DFT results

| Crystal | Space group | Theory | States at the Fermi level [per eV per atom] |
|---|---|---|---|
| ScFe2Al4 | I4/mmm, no. 139 | r2SCAN meta-GGA | 0.53 |